Simulation summary

Crystal, Symmetry, Theory, Result
Sc3InAl2N6, P-3m1, PET-OMAD-S (machine-learned potential), "lowest zone-centre optic mode frequency (negative when imaginary) 90.88 cm⁻¹; κ_l,avg (300 K) 10.23 W m-1 K-1; phonon thermal conductivity κ_ph in the plane normal to c at 300 K 11.34 W m-1 K-1; κ_ph ∥ c at 300 K 8.020 W m-1 K-1; Tr(κ_L)/3 at 300 K with zero isotopic mass variance 10.24 W m-1 K-1"
LaRuCuB2, I-4m2, HSE12s, DOS within ~0.2 eV of E_F 0.353 states/eV per atom; modulus of rigidity (Hill average) 78.19 GPa; Hill-averaged Young's modulus 196.0 GPa; elastic stiffness constant C11 268.3 GPa; elastic stiffness constant C12 100.5 GPa; elastic stiffness constant C13 77.00 GPa